First-principles data

At the transition-state theory with Eckart tunneling on r2SCAN-D4//ωB97X-D3(BJ) level, the gas-phase ligand exchange Ir(acac)3 + BH3 → IrH(acac)2 + BH2OC(CH3)(CHC(CH3)(O)) (acac: acetylacetonate) (remark: not checked against measurements) shows a log10 k at 100 °C (high-pressure limit, k in cm³ molecule⁻¹ s⁻¹) of -16.2, a log10 k at 200 °C (high-pressure limit, k in cm³ molecule⁻¹ s⁻¹) of -15.5, a log10 k at 300 °C (high-pressure limit, k in cm³ molecule⁻¹ s⁻¹) of -15.1 and a log10 k at 400 °C (high-pressure limit, k in cm³ molecule⁻¹ s⁻¹) of -14.8.